compound & symmetry & case & theory & change in net magnetic moment per vacancy [μ_B] \\
\hline
tetragonal RuSrO$_{4}$ & #88 & neutral missing O atom (v$_\text{O}$) & DFT (r2SCAN) & 0.00 \\
tapiolite Ta$_{2}$FeO$_{6}$ & - & neutral missing O atom (v$_\text{O}$) & DFT (r2SCAN) & -2 \\
orthorhombic Ca$_{3}$AsN & #62 & neutral missing N atom (v$_\text{N}$) & DFT (r2SCAN) & 0.00 \\
orthorhombic FeLaO$_{3}$ & - & neutral missing O atom (v$_\text{O}$) & r²SCANh & 0.00 \\
tetragonal CuAg$_{2}$SbTe$_{4}$ & #121 & neutral missing Te atom (v$_\text{Te}$) & r²SCAN+rVV10 & 0.00 \\
Fe4Co8Ga3Si & R-3m & neutral Co vacancy & DFT (r2SCAN) & -1.57 \\
orthorhombic FeZr$_{3}$N & #63 & neutral missing N atom (v$_\text{N}$) & DFT (r2SCAN) & 0.01 \\
monoclinic HfAgRbTe$_{3}$ & #11 & neutral missing Ag atom (v$_\text{Ag}$) & r²SCAN+rVV10 & 0.00 \\